- CF$_{4}$ adsorbed on hydroxylated rutile SnO$_{2}$(110), with 4.7 terminal OH and 4.7 bridging OH per nm², molecularly adsorbed at 0.78 per nm²: r2SCAN+rVV10 nearest nonbonded approach of adsorbate F to surface H 2.48 Å, largest change in C–F bond distance upon adsorption -0.001 Å